DFT results

## YCuO3 [Pnma, no. 62], barium replacing yttrium (Ba_Y), substitution level 1/8
PBEsol results
computed gap between the highest occupied and lowest unoccupied levels: 0.000 eV

## In6P5Sb [P3m1, no. 156], neutral vacant phosphorus site (Va_P) (site 3 of 5), calculated in a cell of 36 atoms
SCAN+rVV10 results
computed gap between the highest occupied and lowest unoccupied levels: 0.000 eV

## LiO [C2/m], Mg substituting for Li, 12.5% Mg
mTASK results
computed gap between the highest occupied and lowest unoccupied levels: 2.179 eV

## Sn3Ge4Se2Te5 [Cm, no. 8], antimony replacing germanium (Sb_Ge) (site 1 of 4), Sb doping level: 6.25%
r2SCAN+SOC results
computed gap between the highest occupied and lowest unoccupied levels: 0.000 eV

## Sn3Ge5Si4 [Cm, no. 8]
AM05 results
computed gap between the highest occupied and lowest unoccupied levels: 0.000 eV

## Cu2CdSiS2Te2 [Fmm2, no. 42], antimony replacing tellurium (Sb_Te), substitution level 1/8
PBEsol+D3 results
computed gap between the highest occupied and lowest unoccupied levels: 0.000 eV

## ordered InP0.375Sb0.625 [R3m, no. 160], neutral vacant phosphorus site (Va_P) (site 2 of 3), calculated in a cell of 48 atoms
PBEsol+D3(BJ) results
computed gap between the highest occupied and lowest unoccupied levels: 0.000 eV

## In3Ga4Sb7 [I-4m2]
OFR2 results
computed gap between the highest occupied and lowest unoccupied levels: 0.000 eV

## CdHg4S2Se3 [Imm2], neutral Cd-on-Hg antisite (site 2 of 4), 30-atom cell
r2SCAN results
computed gap between the highest occupied and lowest unoccupied levels: 0.000 eV

## Li2VGeO5 [P4/nmm, no. 129]
HSE06 results
computed gap between the highest occupied and lowest unoccupied levels: 3.500 eV
maximum local spin moment: 0.776 μB

## NaHClBr [Cm, no. 8], sulfur replacing bromine (S_Br), substitution level 1/9
RS-DDH results
computed gap between the highest occupied and lowest unoccupied levels: 4.195 eV
M_tot per cell: 1 μB
maximum local spin moment: 0.524 μB

## TiPtS3Se [Cm, no. 8], neutral vacant titanium site (Va_Ti), calculated in a cell of 36 atoms
r2SCANh+SOC results
computed gap between the highest occupied and lowest unoccupied levels: 0.573 eV

## W3MoS5Te3 [P3m1]
HSE06 results
computed gap between the highest occupied and lowest unoccupied levels: 0.043 eV

## AgRhGeS4 [Imma], Sb substituting for S (next to 1 Ag, 1 Ge and 2 Rh), 1 in 16
PBEsol results
computed gap between the highest occupied and lowest unoccupied levels: 0.000 eV

## HgTe [F-43m]
HSE06 results
computed gap between the highest occupied and lowest unoccupied levels: 0.169 eV

## ordered InP0.125As0.75Sb0.125 [Cm, no. 8], neutral antimony on the arsenic site (Sb_As) (site 5 of 6), calculated in a cell of 32 atoms
BEEF-vdW results
computed gap between the highest occupied and lowest unoccupied levels: 0.000 eV

## ScBiS2 [P1], neutral H interstitial, 32-atom cell
PBEsol results
computed gap between the highest occupied and lowest unoccupied levels: 0.000 eV

## Ga3AlNP3 [P3m1, no. 156], indium replacing gallium (In_Ga) (next to 1 N), substitution level 1/12
vdW-DF3-opt2 results
computed gap between the highest occupied and lowest unoccupied levels: 0.000 eV

## chalcopyrite MgGeAs2, niobium replacing magnesium (Nb_Mg), substitution level 1/10
DD-RSH-CAM results
computed gap between the highest occupied and lowest unoccupied levels: 0.535 eV
M_tot per cell: 1 μB
maximum local spin moment: 0.661 μB

## D019 Ti3Al, gold replacing titanium (Au_Ti), substitution level 1/18
r2SCAN+rVV10 results
computed gap between the highest occupied and lowest unoccupied levels: 0.000 eV

## Sb2Se [P-3m1], neutral Sb-on-Se antisite (6-fold site), 36-atom cell
HSE06+D3(BJ) results
computed gap between the highest occupied and lowest unoccupied levels: 0.000 eV

## wolframite InTaO4 [P2/c], Pt substituting for In, 12.5% Pt
r2SCAN+D3(BJ)-ATM results
computed gap between the highest occupied and lowest unoccupied levels: 0.857 eV

## 4H-tin(IV) sulfide, erbium substitutional on tin, sublattice concentration 1/8
rVV10 results
computed gap between the highest occupied and lowest unoccupied levels: 0.000 eV

## In3AlSb4 [R3m], Cd substituting for In (site 3 of 3), 8.33% Cd
PBEsol results
computed gap between the highest occupied and lowest unoccupied levels: 0.000 eV

## MgCd2S2Se [Imm2, no. 44], bismuth replacing selenium (Bi_Se), substitution level 1/5
TM results
computed gap between the highest occupied and lowest unoccupied levels: 0.260 eV

## cubic ZrV2O7 [Pa-3, no. 205], iron replacing zirconium (Fe_Zr), substitution level 1/4
HSE06 results
remark: doubtful: the run may have ended in a false, metastable or unconverged electronic or spin state
computed gap between the highest occupied and lowest unoccupied levels: 0.000 eV

## InGa2AlSb4 [P-42m], neutral Al vacancy, 32-atom cell
LDA results
computed gap between the highest occupied and lowest unoccupied levels: 0.000 eV

## ordered PbSe0.5S0.5 [P4/mmm, no. 123], chlorine replacing selenium (Cl_Se), +0.75% biaxial strain in the (001) plane, 1/8 doping
LDA results
computed gap between the highest occupied and lowest unoccupied levels: 0.000 eV

## ordered ZnSe0.125Te0.875 [P3m1, no. 156], aluminum replacing zinc (Al_Zn) (site 5 of 8), substitution level 1/24
PBEsol results
computed gap between the highest occupied and lowest unoccupied levels: 0.000 eV

## FeAlO4 [I41md], neutral Fe-on-Al antisite, 36-atom cell
r2SCANh results
remark: not the ground state; doubtful: the result may have an error that comes from the set-up or the analysis
computed gap between the highest occupied and lowest unoccupied levels: 0.000 eV

## MgYHgTl [F-43m], neutral Mg vacancy, 32-atom cell
r2SCAN-L results
computed gap between the highest occupied and lowest unoccupied levels: 0.000 eV

## Sn4Si4CGe7 [P1], Sb substituting for Si (site 4 of 4), 1 in 8
HSE06 results
computed gap between the highest occupied and lowest unoccupied levels: 0.000 eV